DFT results

## polar orthorhombic hafnium(IV) oxide (Pca2$_{1}$), $\mathrm{N_{i}}$ migration, path: the lowest for long-range travel along one line, charge -3
PBEsol results
remark: depends on the cell's size; a rival form or path lies close; not checked against measurements
lowest principal value of the saddle's elastic dipole less the ground state's orientation average (positive if it expands the crystal): -7.5 eV
middle principal value of the saddle's elastic dipole less the ground state's orientation average (positive if it expands the crystal): -6.9 eV
highest principal value of the saddle's elastic dipole less the ground state's orientation average (positive if it expands the crystal): 6.3 eV

## 4H-carborundum (P6$_{3}$mc), $\mathrm{Ru_{i}}$ migration, path: the lowest for long-range travel within one plane, charge 0
r2SCAN results
remark: a rival form or path lies close; not checked against measurements
lowest principal value of the saddle's elastic dipole less the ground state's orientation average (positive if it expands the crystal): -9.8 eV
middle principal value of the saddle's elastic dipole less the ground state's orientation average (positive if it expands the crystal): 1.5 eV
highest principal value of the saddle's elastic dipole less the ground state's orientation average (positive if it expands the crystal): 26.1 eV

## beta-gallium sesquioxide (C2/m), $\mathrm{Cl_{i}}$ migration, path: the lowest for long-range travel along one line, charge +1
r2SCAN results
remark: a rival form or path lies close; not checked against measurements
lowest principal value of the saddle's elastic dipole less the ground state's orientation average (positive if it expands the crystal): -7.5 eV
middle principal value of the saddle's elastic dipole less the ground state's orientation average (positive if it expands the crystal): -5.8 eV
highest principal value of the saddle's elastic dipole less the ground state's orientation average (positive if it expands the crystal): 3.3 eV